Calculated properties

At the HSE06 on r²SCAN geometries level, an O atom (bonded to 1 Ga and 2 Zn; 3.22 Å from the defect) at an O vacancy (charge +2; the missing O was bonded to 2 In and 1 Zn; nearest metals Zn at 2.0 Å, In at 2.1 Å, In at 2.3 Å, Zn at 2.7 Å and Zn at 3.1 Å) in amorphous InGaZnO4 (remark: such values missed their lab check; a learned potential made the glass) shows a quadrupole coupling C_Q of ¹⁷O of 5.14 MHz.